[PBEsol on HSE06 geometries] 4H-CSi (P63mc, #186), B-B pair (B_C–B_C), 4H polytype, charge +1, spin 1/2, on the quasi-cubic site of C and the quasi-cubic site of C, about C1 symmetry, nucleus: Si with 3 C at 1.88 to 1.89 Å and 1 B at 1.97 Å, 1.97 Å from the atom with the most spin (remark: probably depends on the cell's size): local spin population from Voronoi analysis = 0.020 electrons
[PBEsol on HSE06 geometries] Si, interstitial Cd atom, charge +1, spin 1/2, about Td symmetry, nucleus: Cd with 10 Si at 2.53 to 2.80 Å, part of the defect and with the most spin (remark: this charge is never the stable one; probably depends on the cell's size): local spin population from Voronoi analysis = 0.118 electrons